Compound & Symmetry & Method & Result \\
\hline
SrAg$_{2}$P & I$\bar{4}$m2 & DFT-LDA & density of states N(E) averaged over approximately E$_{F}$ ± 0.2 eV 0.556 states/eV per atom; average band velocity magnitude at E$_{F}$ 3.678 10⁵ m/s \\
CoCu2Sn2 & P-6m2 & r2SCAN+rVV10 & density of states N(E) averaged over approximately E$_{F}$ ± 0.2 eV 0.352 states/eV per atom \\